Simulation summary

* ordered Mo0.75W0.25Se3 (Cm): LC-ωPBE energy at which optical absorption first reaches 10 per micrometre 5.047 eV, reflectivity R(λ = 589 nm) 20.09 %, refractive index n (λ = 589 nm) 2.625, extinction coefficient k at 589 nm 0.000, refractive index n (λ = 193 nm) 3.687, extinction coefficient k at 193 nm 2.140